Ge3As4 in P-43m
functional: DFT (LDA)
VRH shear modulus G: 31.88 GPa
modulus of elasticity (Hill average): 81.10 GPa
C11: 92.54 GPa
C12: 42.70 GPa
C44: 37.58 GPa
Hill-averaged Poisson ratio: 0.272